{"formula": "GeSi2", "sg": "Cm", "case": "neutral Si-on-Ge antisite (site 3 of 4), 36-atom cell, Ge-rich", "xc": "PBE", "ΔEf [eV]": -0.13}
{"formula": "Cd5ZnS3Se3", "sg": "P3m1", "case": "neutral vacancy on the Se sublattice (V_{Se}) (site 2 of 3), 48-site supercell, all Δμ = 0 relative to the elemental phases", "xc": "r²SCAN+D4", "ΔEf [eV]": 2.92}
{"formula": "Sn2Mo2S7Se", "sg": "Pm", "case": "neutral vacancy on the Sn sublattice (V_{Sn}) (next to 6 S), 24-site supercell, all Δμ = 0 relative to the elemental phases", "xc": "PBE+D3(BJ)", "ΔEf [eV]": 1.75}
{"formula": "ilmenite-type ZnTiO3", "case": "neutral Li interstitial (Li_{i}), 40-site supercell, all Δμ = 0 relative to the elemental phases", "xc": "PBE", "remark": "doubtful: it includes the strain energy of another functional's geometry", "ΔEf [eV]": -0.02}
{"formula": "ordered Si0.5Sn0.25Ge0.25", "sg": "Pmm2", "case": "neutral H interstitial (H_{i}), 24-site supercell, all Δμ = 0 relative to the elemental phases", "xc": "PBEsol", "ΔEf [eV]": 0.88}
{"formula": "WGeSi", "sg": "I4mm", "case": "neutral vacancy on the Si sublattice (V_{Si}), 27-site supercell, all Δμ = 0 relative to the elemental phases", "xc": "PBEsol", "ΔEf [eV]": 2.06}
{"formula": "BeTiCTe", "sg": "R3m", "case": "neutral vacancy on the Te sublattice (V_{Te}), 28-site supercell, all Δμ = 0 relative to the elemental phases", "xc": "RPBE", "remark": "doubtful: it includes the strain energy of another functional's geometry", "ΔEf [eV]": -0.40}
{"formula": "chalcopyrite CuAlS2", "case": "neutral Cu antisite on the Al site (Cu_{Al}), 32-site supercell, all Δμ = 0 relative to the elemental phases", "xc": "PET-OMat-S (machine-learned potential)", "ΔEf [eV]": 2.35}
{"formula": "RuCuAl2", "sg": "Amm2", "case": "neutral vacancy on the Ru sublattice (V_{Ru}) (next to 8 Al, 1 Cu and 5 Ru), 24-site supercell, all Δμ = 0 relative to the elemental phases", "xc": "PBE", "remark": "doubtful: it includes the strain energy of another functional's geometry", "ΔEf [eV]": 1.59}
{"formula": "cubic spinel CdIn2O4", "case": "neutral In antisite on the Cd site (In_{Cd}), 28-site supercell, all Δμ = 0 relative to the elemental phases", "xc": "PBEsol", "ΔEf [eV]": -0.42}
{"formula": "ordered Sb2Se1.5Te1.5", "sg": "P-1", "case": "neutral native Sb interstitial (Sb_{i}), 30-site supercell, all Δμ = 0 relative to the elemental phases", "xc": "r²SCAN+D3(BJ)", "remark": "doubtful: it includes the strain energy of another functional's geometry", "ΔEf [eV]": 1.98}
{"formula": "NbP", "sg": "P-6m2", "case": "neutral native P interstitial (P_{i}), 36-atom cell, Nb-rich growth conditions", "xc": "PBEsol", "ΔEf [eV]": 4.71}
{"formula": "willemite-II Si3N4", "case": "neutral vacancy on the Si sublattice (V_{Si}), 28-atom cell, N-rich growth conditions", "xc": "PET-OMat-S (machine-learned potential)", "ΔEf [eV]": 7.61}
{"formula": "hexagonal perovskite RbNiCl3", "case": "neutral native Ni interstitial (Ni_{i}), 30-site supercell, all Δμ = 0 relative to the elemental phases", "xc": "PET-OMat-S (machine-learned potential)", "ΔEf [eV]": 1.65}
{"formula": "Mg3ZnO4", "sg": "R-3m", "case": "neutral Zn vacancy, 32-atom cell, from the pure elements", "xc": "LDA", "remark": "doubtful: it includes the strain energy of another functional's geometry", "ΔEf [eV]": 6.38}
{"formula": "Al5PAs2Sb2", "sg": "Cm", "case": "neutral As antisite on the Al site (As_{Al}) (next to 3 As and 1 Sb), 30-site supercell, all Δμ = 0 relative to the elemental phases", "xc": "PBEsol", "remark": "doubtful: it includes the strain energy of another functional's geometry", "ΔEf [eV]": 1.85}
{"formula": "SD-Li2PNO2", "case": "neutral vacancy on the N sublattice (V_{N}), 48-site supercell, all Δμ = 0 relative to the elemental phases", "xc": "r²SCAN+D3(BJ)-ATM", "remark": "doubtful: it includes the strain energy of another functional's geometry", "ΔEf [eV]": 4.44}
{"formula": "ordered In0.5Ga0.5N", "sg": "P3m1", "case": "neutral vacancy on the N sublattice (V_{N}) (next to 1 Ga and 3 In), biaxial ε∥ = +1.5%, (0001) plane in the ordered lattice's basis, cell size 32 atoms, μi at pure-element values", "xc": "PET-OMat-S (machine-learned potential)", "ΔEf [eV]": 1.10}
{"formula": "TiMoCo6", "sg": "P-6m2", "case": "neutral Ti antisite on the Co site (Ti_{Co}) (site 2 of 2), 24-site supercell, all Δμ = 0 relative to the elemental phases", "xc": "SevenNet-l3i5 (machine-learned potential)", "ΔEf [eV]": -0.17}
{"formula": "HfSnO4", "sg": "Cmmm", "case": "neutral vacancy on the O sublattice (V_{O}) (next to 1 Hf and 2 Sn), 24-site supercell, all Δμ = 0 relative to the elemental phases", "xc": "revPBE", "remark": "doubtful: it includes the strain energy of another functional's geometry", "ΔEf [eV]": 3.99}
{"formula": "SbAs", "sg": "R3m", "case": "neutral vacancy on the As sublattice (V_{As}), 32-atom cell, As-rich growth conditions", "xc": "r2SCAN", "ΔEf [eV]": 1.50}
{"formula": "anti-Th3P4-type La4Sb3", "case": "neutral native La interstitial (La_{i}), 28-atom cell, La-rich growth conditions", "xc": "r2SCAN", "remark": "doubtful: it includes the strain energy of another functional's geometry", "ΔEf [eV]": 2.56}
{"formula": "Ge5Sn", "sg": "P3m1", "case": "neutral vacancy on the Ge sublattice (V_{Ge}) (site 3 of 5), 24-atom cell, Sn-rich growth conditions", "xc": "PBEsol", "ΔEf [eV]": 2.23}
{"formula": "ordered W0.375Mo0.625N", "sg": "Cm", "case": "neutral vacancy on the N sublattice (V_{N}) (site 6 of 6), 32-site supercell, all Δμ = 0 relative to the elemental phases", "xc": "PET-OMAD-S (machine-learned potential)", "ΔEf [eV]": 2.19}